Simulation summary

[PET-OMat-S (machine-learned potential)] ordered Ga0.4Al0.6P0.2Sb0.8 (space group R3m): lowest optical-branch frequency at the BZ center (negative for an imaginary mode) = 36.83 cm-1